Computed values

crystal & space group & system & method & d_min(Br–C), q = +2 [angstrom] & bromine displacement from the lattice site in the +2 charge state [angstrom] & d_min(Br–Si), q = 0 [angstrom] & bromine displacement from the lattice site in the 0 charge state [angstrom] \\
\hline
Si2CN4 & Aea2 & Br on N's site, on the 8b site with 1 C neighbours at a mean 1.21 Å & DD-RSH-CAM & 1.73 & 1.60 & 2.18 & 0.76 \\